Calculated properties

silver zinc gallium sulfide AgZn$_2$GaS$_4$ (I$\bar{4}$2m) by r2SCAN => density ρ 4.42 g cm⁻³, E$_{compound}$ − E$_{competing}$ phases 10 meV per atom, cohesive energy 3.36 eV atom⁻¹